Computed values

- ErBi$_2$O$_4$Br in P4/mmm: r2SCAN erbium 5d occupation number per atom 1.1, occupied Er 5d band centre relative to the VBM -3.13 eV, bismuth 6s occupation number per atom 1.7, occupied Bi 6s band centre relative to the VBM -8.33 eV, bismuth 6p occupation number per atom 1.4, occupied Bi 6p band centre relative to the VBM -3.53 eV